Q: What does PBEsol give for Sn3TaC (tin tantalum carbide) [Pm-3m, cubic] (remark: without LO-TO splitting)?
A: The ω_max(Γ) is 396 1/cm.

Q: What does PBEsol give for Mg3GaC (magnesium gallium carbide) [Pm-3m, cubic]?
A: The resistivity ρ at 300 K is 12.2 micro-ohm cm.

Q: What does TASK give for the Ba-Mg-Cu compound Ba2MgCu [R3m, rhombohedral]?
A: The computed band-gap energy is 0.00 eV.

Q: What does LDA+U give for GdCuO2 (gadolinium copper oxide) [P6_3/mmc, hexagonal] (biaxially strained by -2% in the (0001) plane)?
A: The largest single-site spin moment (m_max) is 6.852 μ_B.

Q: What does HSE06 give for SrLaFe [Cmcm] (remark: doubtful: it relaxed to a cell whose proportions differ from the given one's by over 8%)?
A: The net magnetic moment μ is 0.53 μ_B/atom.

Task: estimate the HSE06 result for Al3PAsSb [P3m1, trigonal] (+2.4% biaxial strain in (11-20), no Poisson relaxation).
Answer: computed band-gap energy 1.06 eV

Q: What does r2SCAN give for Sr2PtZnN (strontium platinum zinc nitride) [P4/mmm, tetragonal] (in the Sr2NiZnN lattice)?
A: The computed band-gap energy is 0.00 eV.

Task: estimate the HSE06 result for Cs2FCl [R-3m, rhombohedral].
Answer: lattice constant a 4.585 Å, lattice parameter c 22.98 Å, crystal density 3.815 g/cc and mean NN distance 3.193 Å

Q: What does PBEsol give for the Ca-Au-Cu compound CaAuCu [Imm2, orthorhombic]?
A: The bulk modulus K is 76 GPa.

Task: estimate the PBEsol result for K4H3F [I4/mmm, tetragonal] (under 1.5 GPa pressure).
Answer: computed smallest valence-to-conduction band gap at the same k-point 3.513 eV

Q: What does PBEsol give for the La-Rh-Pd-Au compound LaRhPdAu [Pmmm, orthorhombic]?
A: The bulk modulus K is 137 GPa.

Task: estimate the DD-PBE0 result for SrMg2S3 (strontium magnesium sulfide) [P-3m1, trigonal] (in the CaMg2S3 lattice).
Answer: computed smallest valence-to-conduction band gap at the same k-point 4.276 eV